diamond cubic Si (Fd-3m, cubic), Cu in an interstitial position by DFT (r2SCAN) → (+1/0) donor level above the valence band 0.65 eV [observed: Si (Fd-3m): defect level below the conduction band = 0.15 eV (for Cu, donor, interstitial Cu)]
Bi2Mg4O9 (P-3c1, trigonal), Bi interstitial by r2SCAN with HSE06 band edges (remark: further charges may be stable) → (+1/0) donor level above the valence band 2.81 eV, (+1/0) donor level below the conduction band 0.04 eV